pristine (10-10)-oriented slab of wurtzite-phase ZnO, O atom (in C5H7O2; bonded to C, and to Zn of the surface; one of 2 alike) of reacted acetylacetone (enol) (split into C5H7O2 (on Zn) and H (on O)), θ = 0.75 nm⁻² by r2SCAN ΔSCF on r2SCAN+rVV10 geometries (remark: not checked against measurements; other products may be lower) → core-level O 1s binding-energy shift (relative to O bonded to C in gaseous Hacac) -0.32 eV, initial-state part of the O 1s shift (relative to O bonded to C in gaseous Hacac) 1.25 eV, final-state (screening) part of the O 1s shift (relative to O bonded to C in gaseous Hacac) -1.57 eV